| Formula | Space group | System | Theory | Remark | Result |
|---|---|---|---|---|---|
| Br-Ge(100) surface (2×1, 1 Br on each dimer atom) | - | etch step (*Ge)2(*GeBr)GeBr + H2O(g) → (*Ge)2(*GeBr)Ge(OH) + HBr(g) (H2O replacing Br), simulation cell of 1.28 nm² | HSE06-D3(BJ)//r²SCAN+rVV10 with a CCSD(T) cluster correction | not checked against measurements | E_ads of the reactant (negative if bound) -0.42 eV; relative energy of the separated products (separated reactants = 0) 0.76 eV; energy change on forming the adsorbed products from the separated reactants 0.50 eV; desorption energy of the gas-phase product 0.27 eV |
| amorphous HfO2 surface at a coverage of 6.7 OH per nm² | - | C atom (in C4H12HfN2; bonded to 3 H and N; one of 4 alike) of the adsorbed product of the step O-H* + O-Hf(NMe2)3* → (O)2Hf(NMe2)2* + HNMe2 (earlier: Hf(NMe2)4 binds at O-H and loses NMe2 as HNMe2), adsorbed at an areal density of 0.84/nm² | r²SCAN+rVV10 | one small patch, and a learned potential made the glass; the product may have lower forms | distance from C to its nearest bonded H neighbour 1.09 Å; max. C-H bond distance 1.10 Å; internuclear distance of the carbon-nitrogen bond 1.46 Å; height above the topmost non-hydrogen atom of the adsorbate-free surface -0.4 Å |
| ligand-exchange pathway from Sn(CH3)4 + AlCl3 to Sn(CH3)3Cl + Al(CH3)Cl2 in the gas phase | - | - | transition-state theory with Eckart tunneling on r²SCAN-D4//ωB97X-D3(BJ) | not checked against measurements; overstated, as the saddle lies below the reactants | log₁₀ of the second-order rate constant (cm³ molecule⁻¹ s⁻¹) in the infinite-pressure limit at 100 °C -15.0; log₁₀ of the second-order rate constant (cm³ molecule⁻¹ s⁻¹) in the infinite-pressure limit at 200 °C -14.9; log₁₀ of the second-order rate constant (cm³ molecule⁻¹ s⁻¹) in the infinite-pressure limit at 300 °C -14.8; log₁₀ of the second-order rate constant (cm³ molecule⁻¹ s⁻¹) in the infinite-pressure limit at 400 °C -14.7 |
| cubic Y2O3 | Ia-3 | Si on Y's site, on the Y site with 6 O neighbours at a mean 2.28 Å, net spin 1 μB at charge 0 and 0 μB at charge -1, in a metastable form at charge -1 | HSE06 | one charge is never the lowest (negative U); a lower electronic state was found; the host also self-traps holes; such energies were too low in their lab check | vertical emission energy for recombination of a valence band hole with the defect in charge state -1 4.66 eV |
| amorphous SiO2 with 4.1 OH per nm² | - | reaction O-H* + O-Sn(iPr)(NMe2)2* → (O)2Sn(iPr)(NMe2)* + HNMe2 (later ligand exchange; following O-H* + Sn(iPr)(NMe2)3 → O-Sn(iPr)(NMe2)2* + HNMe2; the grafted Sn is bonded to one O of the surface), 1.45 nm² cell | r²SCAN+rVV10 | one patch of a glass that a learned potential made; charges from the smooth valence density | AIM charge of the reacting O atom in the transition structure -1.55 e; AIM charge of the reacting H atom in the transition structure 0.57 e; AIM charge of the reacting Sn atom in the transition structure 1.98 e; AIM charge of the reacting N atom in the transition structure -1.28 e |
| amorphous In-Ga-Zn-O (In:Ga:Zn = 3:1:1) | - | In atom (bonded to 5 O; 3.04 Å from the defect) at interstitial H (charge +1; as a hydroxyl; nearest metals Zn at 2.3 Å, In at 2.6 Å, In at 2.6 Å, In at 2.6 Å and In at 3.0 Å) | r2SCAN | not checked against measurements; a learned potential made the glass; the structure isn't a minimum in HSE06; includes a lasting rearrangement of the glass; without the cell's charged background, about 0.2 eV higher per unit of positive charge; with the core hole its sign may differ | initial-state ΔBE(In 1s) vs. the In mean in the defect-free film 0.22 eV; ΔE_B(In 1s, initial state) with respect to the same site in the defect-free cell -0.09 eV |
| Mo atom at an interstitial site inside a suspended 2H-WS2 monolayer | - | - | HSE06 | the same atoms are lower as another defect; such sites, shapes and spins missed their lab check | total spin magnetization for charge state -1 1 μB; distance from Mo to the nearest W atom, charge state q = -1 2.24 Å; Bader charge of the Mo atom in charge state -1 0.90 e |
| amorphous In-Ga oxide (In:Ga = 1:5) | - | O atom (bonded to 1 In and 2 Ga; 2.92 Å from the defect) at an O vacancy (charge +2; the missing O was bonded to 1 In and 2 Ga; nearest metals Ga at 2.1 Å, Ga at 2.3 Å, In at 2.4 Å, Ga at 3.1 Å and Ga at 3.2 Å) | r2SCAN | not checked against measurements; a learned potential made the glass; includes a lasting rearrangement of the glass; without the cell's charged background, about 0.2 eV higher per unit of positive charge; with the core hole its sign may differ | initial-state ΔBE(O 1s) vs. the O mean in the defect-free film 0.12 eV; ΔE_B(O 1s, initial state) with respect to the same site in the defect-free cell 0.44 eV |
| reaction of RuH2Cl2 with H2 to form RuH3Cl and HCl in the gas phase | - | - | collision-limit rate theory on ωB97M-V//ωB97X-D3(BJ) | this method missed its lab check on rates; no saddle was found, and the real rate may be far lower; a species has a lower, rearranged form; the pair may lose H2 instead; needs a change of spin, so may be far slower; a species is a high-lying singlet, not what would really form | log10 of an upper bound on the reaction probability per collision (100 °C, singlet path, high-pressure limit) -12.7; log10 of an upper bound on the reaction probability per collision (200 °C, singlet path, high-pressure limit) -9.9; log10 of an upper bound on the reaction probability per collision (300 °C, singlet path, high-pressure limit) -8.1; log10 of an upper bound on the reaction probability per collision (400 °C, singlet path, high-pressure limit) -6.9 |
| Si3N4/GaN (polar faces) | - | N atom (bonded to 2 Si at 1.67 to 1.74 Å and 1 Ga at 1.97 Å; 2.7 Å from the defect's centre; 1.2 Å into the amorphous Si3N4 from the interface at the Ga face (0001) of GaN) at an N vacancy (charge +1; 3.4 Å into the amorphous Si3N4 from the interface at the Ga face (0001) of GaN) in a stack | PBEsol ΔSCF on HSE06 geometries | atoms' shifts narrowly missed their lab check; one small model of the interface; includes this model's interface dipole | N 1s core-level shift (CLS) from the mean binding energy inside the GaN in the absence of the defect 0.31 eV; N 1s binding energy shift due to initial-state effects, relative to the line averaged over the GaN interior before the defect is introduced -0.17 eV; core-hole relaxation part of the N 1s chemical shift with respect to the mean line inside the defect-free GaN 0.48 eV |
| In-Zn-O in the amorphous phase (In:Zn at. ratio 2:1) | - | Zn atom (bonded to 4 O; 3.83 Å from the defect) at interstitial H (charge -1; as H on metal; nearest metals In at 2.0 Å, In at 2.1 Å, In at 2.8 Å, In at 3.0 Å and Zn at 3.0 Å) | r2SCAN | not checked against measurements; a learned potential made the glass; usually not the lowest form at this charge; includes a lasting rearrangement of the glass; without the cell's charged background, about 0.2 eV higher per unit of positive charge; with the core hole its sign may differ | initial-state ΔBE(Zn 1s) vs. the Zn mean in the defect-free film -0.04 eV; ΔE_B(Zn 1s, initial state) with respect to the same site in the defect-free cell -0.02 eV |
| amorphous In-Ga-Zn-O (In:Ga:Zn = 3:2:1) | - | O atom (bonded to 2 In and 1 Ga; 3.84 Å from the defect) at an O vacancy (charge +2; the missing O was bonded to 2 In and 1 Ga; nearest metals Ga at 2.3 Å, In at 2.5 Å, In at 2.6 Å, Zn at 2.9 Å and In at 3.1 Å) | HSE06 on r²SCAN geometries | such values missed their lab check; a learned potential made the glass | nuclear quadrupole coupling constant C_Q of ¹⁷O 5.06 MHz |
| α-Al2O3 | R-3c | P at the O position, in the q = -1 charge state | PBEsol (partly with r²SCAN force constants) + T-matrix | not checked against measurements; the defect's scattering is probably a little low; a charged defect's resonance can depend on the cell's size | lowest phonon scattering resonance frequency (sharp or broad) from phase-shift analysis 4.7 THz |
| CH3CH(CH3)OH* → CH3C(CH3)OH* + H* on Ir(111) precovered with 2.9 CH2CHCH2/nm² | - | in-plane cell area 1.03 nm² | RPBE//rev-vdW-DF2 | the layer rearranges into a higher form than its reference, and a lower one may exist; the reactant is unbound in this method, so this means little | E_a from the adsorbed reactant 1.32 eV |
| the reaction CHCCHCC* → CCCHCC* + H* on Al/Co-terminated CoAl(110) precovered with 14.3 Al per nm² | - | 0.91 nm² cell | r²SCAN+rVV10//rev-vdW-DF2 | the same calculation in rev-vdW-DF2 missed its lab check on clean surfaces' barriers; the surface itself rearranges; the slab's lower magnetic state isn't used | E_a from the adsorbed reactant 1.78 eV; E_TS − E(separately adsorbed products) 1.38 eV; E_TS(covered) − E_TS(clean), both relative to the gas phase 2.31 eV |
| CH3OH on Ru(0001) with 11.8 preadsorbed F atoms per nm² | - | in-plane cell area 1.02 nm² | rev-vdW-DF2 | this method missed its lab check on clean surfaces | adsorption energy E_ads (negative = bound) -1.43 eV; adsorption energy relative to that on the clean surface (positive = destabilized) -0.67 eV |
| CH2OH* → CHOH* + H* on the Si/Ti-terminated C54-TiSi2(131) surface (lattice parameters a < b < c) | - | - | harmonic transition-state theory on r²SCAN+rVV10//rev-vdW-DF2 | the same calculation in rev-vdW-DF2 missed its lab check on barriers | decadic logarithm of the forward rate coefficient in s⁻¹ at 200 °C 3.8; decadic logarithm of the forward rate coefficient in s⁻¹ at 300 °C 5.4; decadic logarithm of the forward rate coefficient in s⁻¹ at 400 °C 6.4; log10 of the site-normalized backward rate constant in s⁻¹ at unit coverages, 300 °C 7.2 |
| the aqueous cleavage of the Si-N bond of SiF3-NHSi(CH3)3 (a cluster model of SiCN) by HF2⁻ | - | 3 further explicit waters, etchant at 1 mol/L, associative path | B3LYP-D4/C-PCM | this method missed its lab check; ωB97M-V's Si-N barriers are far below those from measured etch rates | ΔG at 25 °C from the lower to the upper of the two points defining the ωB97M-V barrier 38.7 kJ mol⁻¹ |
| hafnon (HfSiO4) | - | Si–H defect pair (Si(Hf)–H(i)), charge 0, spin 1/2, about C1 symmetry, nucleus: O with 1 Si at 1.61 Å and 1 Hf at 2.15 Å, 2.54 Å from the atom with the most spin | DD-PBE0 on HSE06 geometries | this charge is never the stable one; the sign means little, as η is near 1 | e²qQ/h for ¹⁷O -2.39 MHz |
| ordered Ga0.75Al0.25P | P-43m | K at the Ga position, alloy with an ordered atomic arrangement | DD-RSH-CAM | - | emission FWHM at 300 K for hole capture in charge state -2 0.23 eV |
| m-ZrO2 | - | Cr at the Zr position, charge +1, spin 1/2, about C1 symmetry, nucleus: Cr with 6 O at 1.62 to 2.28 Å, part of the defect and with the most spin | DD-PBE0 on HSE06 geometries | - | site spin magnetisation (Voronoi-cell integration) 1.150 electrons |
| Nb4N3 | I4/mmm | Cl trapped at a vacancy of Nb, the lowest of the inequivalent Nb sites, Cl next to 5 Nb and 8 N, including the vacancy's formation, Cl taken from Cl2 gas, removed Nb referred to the pure element | PBEsol on rescaled r²SCAN geometries | not checked against measurements | solution energy without ZPE correction 1.87 eV; solution energy including r2SCAN zero-point energy 1.91 eV |
| In-Ga-O in the amorphous phase (In:Ga at. ratio 1:2) | - | Ga atom (bonded to 4 O at 1.82 to 1.91 Å), quenched sample no. 7, free of defects | r²SCAN with semicore states | such values missed their lab check; a learned potential made the glass | C_Q (e²qQ/h) of ⁷¹Ga -25.4 MHz |
| tetragonal rutile SnO2 | - | Cd at the Sn position, charge +1, spin 3/2, about C1 symmetry, nucleus: Cd with 6 O at 2.11 to 2.31 Å, part of the defect, 2.3 Å from the atom with the most spin | DD-PBE0 on HSE06 geometries | the isotropic part lacks core polarization | Fermi contact coupling constant of ¹¹¹Cd 235 MHz; ¹¹¹Cd dipolar hyperfine constant A_dip (A∥ = A_iso + 2A_dip) 21.2 MHz |